We ran PBE+D3(BJ) on monoclinic W2Mo2SeTe7 [Pm] ((001) in-plane biaxial strain of +2%) and found that its maximum first-shell bond length around tungsten is 2.909 Å and its strain along the (001) plane normal is -2.216 %. We ran PBE+D3(BJ) on monoclinic WMo3S4Se4 [Cm] (+4.5% strain applied along the [001] axis) and found that its maximum first-shell bond length around tungsten is 2.529 Å and its strain averaged over the two transverse directions is -0.795 %. When ferberite (FeWO4) [P2/c] (-1% uniaxial strain along [001]) is calculated with DFT (PBEsol), the maximum first-shell bond length around tungsten is 2.103 Å and the strain averaged over the two transverse directions is 0.303 %. We ran DFT (PBEsol) on orthorhombic WTiO4 [Cmmm] (+2.4% strain applied along the [010] axis) and found that its maximum first-shell bond length around tungsten is 2.031 Å and its strain averaged over the two transverse directions is -0.399 %. We ran PBE+D3(BJ) on monoclinic ordered W0.25Mo0.75Te2 [Pm] ((001) in-plane biaxial strain of +1%) and found that its maximum first-shell bond length around tungsten is 2.891 Å and its strain along the (001) plane normal is -0.927 %. We ran DFT (PBEsol) on orthorhombic W2RuFe3 [Ama2] ((010) in-plane biaxial strain of -0.5%) and found that its maximum first-shell bond length around tungsten is 2.928 Å and its strain along the (010) plane normal is 0.370 %. We ran DFT (PBE) on TaW3O8 [Pmmm] (-0.75% biaxial strain in the (100) plane) and found that its maximum first-shell bond length around tungsten is 2.060 Å and its strain along the (100) plane normal is 0.586 %. We ran DFT (PBE) on orthorhombic ordered W0.75Mo0.25O3 [Pmm2] ((001) in-plane biaxial strain of -0.8%) and found that its maximum first-shell bond length around tungsten is 1.904 Å and its strain along the (001) plane normal is 1.010 %. We ran DFT (PBE) on Bi2TiWO8 [C2] (+1.2% uniaxial strain along [010]) and found that its maximum first-shell bond length around tungsten is 1.890 Å and its strain averaged over the two transverse directions is -0.177 %. When orthorhombic WO2F2 [Pmc2_1] ((100) in-plane biaxial strain of +1%) is calculated with rev-vdW-DF2 (remark: doubtful), the maximum first-shell bond length around tungsten is 2.157 Å. We ran DFT (PBEsol) on monoclinic Na6SiWO8 [P2] ((100) in-plane biaxial strain of +0.5%) and found that its maximum first-shell bond length around tungsten is 1.879 Å and its strain along the (100) plane normal is -0.257 %. We ran DFT (r2SCAN) on W2Ta3 [Fmmm] (-1% uniaxial strain along [100]) and found that its maximum first-shell bond length around tungsten is 3.246 Å and its strain averaged over the two transverse directions is 0.362 %. We ran DFT (PBE) on W2MoSi6 [C222] (+1.6% biaxial strain in the (001) plane) and found that its maximum first-shell bond length around tungsten is 2.729 Å and its strain along the (001) plane normal is -1.004 %. We ran DFT (PBEsol) on orthorhombic TiWO5 [Amm2] and found that its maximum first-shell bond length around tungsten is 2.002 Å. We ran DFT (PBE) on TaW2 [Fmmm] and found that its maximum first-shell bond length around tungsten is 3.247 Å. We ran DFT (PBE) on monoclinic W2TiRuO8 [Pm] ((001) in-plane biaxial strain of +1%) and found that its maximum first-shell bond length around tungsten is 2.084 Å and its strain along the (001) plane normal is -1.183 %. We ran DFT (PBE) on monoclinic W3Ag [P2/m] (P = 2.5 GPa) and found that its maximum first-shell bond length around tungsten is 3.333 Å and its ΔV/V is -1.051 %. We ran DFT (PBEsol) on W2RhCo5 [Amm2] (+3% biaxial strain in the (100) plane) and found that its maximum first-shell bond length around tungsten is 2.754 Å and its strain along the (100) plane normal is -1.971 %. We ran PBE+D3(BJ) on orthorhombic ordered WS0.5Se1.5 [Pmn2_1] ((001) in-plane biaxial strain of -2.25%) and found that its maximum first-shell bond length around tungsten is 2.527 Å and its strain along the (001) plane normal is 0.880 %. When orthorhombic WMoSTe3 [Imm2] is calculated with rev-vdW-DF2, the maximum first-shell bond length around tungsten is 2.733 Å. When TaWMo2Se8 [Pmm2] (+1.5% biaxial strain in the (010) plane) is calculated with r²SCAN+D3(BJ), the maximum first-shell bond length around tungsten is 2.551 Å and the strain along the (010) plane normal is -0.585 %. When orthorhombic MnWCoNi [Fmmm] is calculated with DFT (LDA), the maximum first-shell bond length around tungsten is 2.748 Å. We ran DFT (PBE) on orthorhombic TaW3 [Ama2] (+1.5% strain applied along the [001] axis) and found that its maximum first-shell bond length around tungsten is 3.210 Å and its strain averaged over the two transverse directions is -0.527 %. We ran DFT (PBEsol) on monoclinic W4Mo3 [C2/m] (-0.75% strain applied along the [001] axis) and found that its maximum first-shell bond length around tungsten is 2.735 Å and its strain averaged over the two transverse directions is 0.240 %. When W3Ge2Si4 [Fmm2] (+2.4% uniaxial strain along [010]) is calculated with DFT (PBEsol), the maximum first-shell bond length around tungsten is 2.727 Å and the strain averaged over the two transverse directions is -0.307 %. When orthorhombic ordered W0.5Mo0.5O3 [Imma] ((001) in-plane biaxial strain of +3%) is calculated with DFT (r2SCAN), the maximum first-shell bond length around tungsten is 1.942 Å and the strain along the (001) plane normal is -2.439 %. We ran PBE+D3(BJ) on orthorhombic NbW3Se8 [Imm2] (-1.5% strain applied along the [001] axis) and found that its maximum first-shell bond length around tungsten is 2.546 Å and its strain averaged over the two transverse directions is 0.262 %. We ran PBE+D3(BJ) on W2MoReTe8 [Pm] (-1.6% uniaxial strain along [100]) and found that its maximum first-shell bond length around tungsten is 2.821 Å and its strain averaged over the two transverse directions is 0.584 %. When orthorhombic HfWO4 [Cmmm] (-3% strain applied along the [001] axis) is calculated with DFT (r2SCAN), the maximum first-shell bond length around tungsten is 2.058 Å and the strain averaged over the two transverse directions is 1.102 %. When orthorhombic Pb6W2O10Br3Cl [Amm2] (-1% strain applied along the [001] axis) is calculated with DFT (PBE), the maximum first-shell bond length around tungsten is 1.939 Å and the strain averaged over the two transverse directions is 0.235 %. When orthorhombic Ta2WGe6 [C222] is calculated with DFT (PBE), the maximum first-shell bond length around tungsten is 2.893 Å. When Ti2WMoSi4 [Pmm2] is calculated with DFT (PBEsol), the maximum first-shell bond length around tungsten is 3.050 Å.